## Co3In2B2 (No. 65)
r²SCAN+rVV10 results
density of states N(E) averaged over approximately E_F ± 0.2 eV: 0.303 states/eV per atom
spin polarization P close to the Fermi level: -15.52 %
largest atomic spin magnetic moment: 1.205 μ_B

## Ca3Pt4Zn (No. 139)
r2SCAN results
density of states N(E) averaged over approximately E_F ± 0.2 eV: 0.307 states/eV per atom

## Ti2TaNi (P4/mmm)
PBEsol results
remark: doubtful: it relaxed to a cell whose proportions differ from the given one's by over 8%
density of states N(E) averaged over approximately E_F ± 0.2 eV: 0.942 states/eV per atom
average Fermi velocity: 3.005 10⁵ m/s
VRH shear modulus G: 35.89 GPa
E_Hill: 100.3 GPa
c11: 243.7 GPa
c12: 110.4 GPa

## ordered Sr1.5Ca0.5Mg (No. 123), in the unit cell of Ba3CaMg2
AM05 results
density of states N(E) averaged over approximately E_F ± 0.2 eV: 1.040 states/eV per atom